Calculated properties

The reaction O-H* + SiMe3(NMe2) → O-SiMe3* + HNMe2 (first ligand exchange) on non-crystalline SiO<sub>2</sub> with 4.1 surface OH per nm² (1.45 nm² cell) was studied in r2SCAN+rVV10 (remark: one patch of a glass that a learned potential made), where its d_Si-O (new bond, final state) equals 1.69 Å. Interstitial silver (Ag<sub>i</sub>) in InP (with the pure elements as reservoirs) was studied in rev-vdW-DF2 with HSE06 band edges (remark: a lower state may be missing; not checked against measurements), where its defect formation energy at mid-gap equals 1.33 eV and its energetically most favorable charge state, Fermi level halfway between VBM and CBM equals 1 e.